When the scission of the Si-N bond of Si(NH2)2F-NHSiH3 (a Si3N4 model cluster) by OH⁻ in aqueous solution (no further explicit waters, etchant at 1 mol/L, associative path) is calculated with LC-ωPBE-D3(BJ)/SMD//B3LYP-D4 (remark: this method missed its lab check; with so few waters the separated reactants lie too high, so the etchant seems too reactive), the ΔG of the reactant complex vs. separated reactants (25 °C) is 9.3 kJ mol⁻¹, the Gibbs energy of activation Δ‡G for TS1 measured from the isolated reactants (formation of the Si-O bond, 25 °C) is 39.0 kJ mol⁻¹, the Gibbs free energy of the intermediate (adduct) relative to the separated reactants at 25 °C is -38.4 kJ mol⁻¹, the ΔG_TS2 (Si-N breaking + H transfer, T = 25 °C, relative to the free reactants) is 39.3 kJ mol⁻¹ and the Gibbs energy ΔG of the post-reactive complex relative to the reactants at infinite separation (25 °C) is -48.0 kJ mol⁻¹. When a vacancy of S in free-standing monolayer WSSe (Janus 2H) is calculated with dielectric-dependent range-separated hybrid r²SCAN (remark: such values missed their lab check), the (0/-1) CTL above the VBM is 2.21 eV, the (0/-1) CTL below the CBM is 0.56 eV and the (0/-1) transition level referenced to vacuum is -3.91 eV. We ran harmonic transition-state theory on r²SCAN+rVV10//rev-vdW-DF2 on the reaction Al(N(CH3)2)(dmap)* → Al(dmap)* + N(CH3)2* on Al/Ni-terminated NiAl(110) (dmap: 1-dimethylamino-2-propoxide) (remark: the same calculation in rev-vdW-DF2 missed its lab check on barriers) and found that its log10 k_f(200 °C) in s⁻¹ is 1.9, its log10 k_f(300 °C) in s⁻¹ is 3.9, its log10 k_f(400 °C) in s⁻¹ is 5.3 and its log10(k_rev/s⁻¹) at 300 °C, per site at unit coverages is 10.9. When the coherent W/MgO(100) film-substrate system, with W strained to the bare substrate is calculated with r²SCAN+rVV10, the pseudomorphic strain of the layer relative to its own body-centred cubic (100) plane (positive when stretched) is -6.2 %. When an O atom (bonded to 1 In and 3 Zn; 3.92 Å from the defect) at interstitial H (charge -1; as a hydroxyl; nearest metals In at 2.2 Å, Zn at 2.4 Å, Zn at 2.5 Å, In at 2.5 Å and In at 2.9 Å) in amorphous In-Ga-Zn oxide (In:Ga:Zn = 5:1:6) is calculated with LAK on r²SCAN geometries (remark: such values missed their lab check; a learned potential made the glass; metals trap two of the electrons, and in HSE06 such forms are almost never as stable as charge +1; includes a lasting rearrangement of the glass), the electric quadrupole coupling constant C_Q of the O-17 nucleus is 3.92 MHz. We ran r²SCAN on r²SCAN+rVV10 geometries on reacted HBr (split into Br (on Hf) and H (on O)) on clean (-111)-oriented monoclinic HfO2 surface (coverage 0.76 per nm²) (remark: other products may be lower) and found that its adsorption-induced vacuum level shift ΔE_vac (relative to the surface without adsorbate) is 0.16 eV. We ran harmonic transition-state theory on r²SCAN+rVV10//rev-vdW-DF2 on the reaction CH3CHCHC* → CH3CCHC* + H* on Ru(10-11) (remark: the same calculation in rev-vdW-DF2 missed its lab check on barriers) and found that its log10 k_f(200 °C) in s⁻¹ is 11.6, its log10 k_f(300 °C) in s⁻¹ is 11.8, its log10 k_f(400 °C) in s⁻¹ is 12.0 and its log10(k_rev/s⁻¹) at 300 °C, per site at unit coverages is 6.7. When [Co(OH)3(H2O)3] in water (octahedral, singlet) is calculated with ωB97M-V/SMD//B3LYP-D4 with no outer waters, the lowest Wiberg index between cobalt and a hydroxo ligand is 0.54, the WBI_max(Co–OH) is 0.55 and the Wiberg index of the cobalt–water bond is 0.22.